Ba2PbCeO6 (P21/c) | r2SCAN | net spin moment: 0.00 μ_B/atom
C36 F6 Li1 Rb5 (Pm) | r2SCAN+rVV10 | net spin moment: 0.00 μ_B/atom
ordered Zr1.5Ti1.5BS2 (P-6m2) | r2SCAN | net spin moment: 0.00 μ_B/atom
ThTi2Si2C (P4/mmm) | r2SCAN | net spin moment: 0.00 μ_B/atom
neptunium platinum silicide Np2Pt3Si4 (Amm2) | r2SCAN | net spin moment: 0.00 μ_B/atom
rubidium sodium vanadium chloride Rb2NaVCl6 (Fm-3m) | r2SCAN+rVV10 | net spin moment: 0.00 μ_B/atom
cesium bismuth selenide CsBiSe2 (P2_1/c) | r2SCAN+rVV10 | net spin moment: 0.00 μ_B/atom
rubidium silver bismuth iodide Rb2AgBiI6 (Fm-3m) | HSE06 | net spin moment: 0.00 μ_B/atom
copper vanadium oxide CuVO4 (C2/c) | r2SCAN | net spin moment: 0.00 μ_B/atom
yttrium nickel silicide Y4Ni4Si7 (Cmcm) | r2SCAN | net spin moment: 0.00 μ_B/atom
VPO4·2H2O (P2_1/c) | r2SCAN+U+rVV10 (remark: the magnetic order is undecided) | net spin moment: 0.17 μ_B/atom
KMgNiF7 (P-1) | r2SCAN | net spin moment: 0.00 μ_B/atom
K2Ba2OTe2 (I4/mmm) | HSE06 | net spin moment: 0.00 μ_B/atom
scandium tungsten beryllium boride ScWBe2B2 (P-3m1) | r2SCAN | net spin moment: 0.00 μ_B/atom
dicalcium ferrite (Ima2) | r2SCAN+U | net spin moment: 0.00 μ_B/atom
Na1 Sb1 Se2 (P4_122) | r2SCAN+rVV10 | net spin moment: 0.00 μ_B/atom
sodium copper iron fluoride Na2CuFeF6 (Fm-3m) | r2SCAN+U | net spin moment: 0.00 μ_B/atom
zirconium molybdenum gallium boride Zr3Mo2Ga3B (P6_3/mcm) | r2SCAN | net spin moment: 0.00 μ_B/atom
CaMo2N2 (R-3m) | r2SCAN | net spin moment: 0.00 μ_B/atom
La1 O1 Se1 (I4/mmm) | PBE | net spin moment: 0.00 μ_B/atom
samarium oxide chloride (R-3m) | r2SCAN+rVV10 (remark: 4f moments left out) | net spin moment: 0.00 μ_B/atom
Li-Ga compound Li4Ga (I4/m) | PBE | net spin moment: 0.00 μ_B/atom
As1 I3 Rb6 (R-3c) | r2SCAN+rVV10 | net spin moment: 0.00 μ_B/atom
manganese iron cobalt silicide MnFe4CoSi2 (R3m) | r2SCAN | net spin moment: 1.50 μ_B/atom